{"compound": "cubic Sc₄Si₃", "space_group": "I4̄3d", "method": "HSE06", "computed band gap [eV]": 0.00}
{"compound": "tetragonal AgBeAsO₄", "space_group": "I4̄", "method": "HSE06", "computed band gap [eV]": 3.57}